According to PBEsol, K2PbCd2Te4 (space group C2/m) (+2% uniaxial strain along [100]) has a computed band gap of 0.95 eV. According to TASK, MgPb3S3Se (space group R3m, #160) has a photon energy at which the absorption coefficient reaches 10 μm⁻¹ of 3.062 eV, a reflectance R at λ = 589 nm of 29.06 %, a refractive index n (λ = 589 nm) of 3.339, an Im(ñ) at 589 nm of 0.029, a refractive index n (λ = 193 nm) of 1.196 and an Im(ñ) at 193 nm of 1.849. At the PBEsol level, Cu4Zn2SiGeS8 (space group C2, #5) (+1% uniaxial strain along [010]) shows a volume of 17.9 A^3/atom. At the PET-OMat-S (machine-learned potential) level, LaYRh2In4 (space group C2/m) (at 1.5 GPa) shows a volume of 22.5 A^3/atom.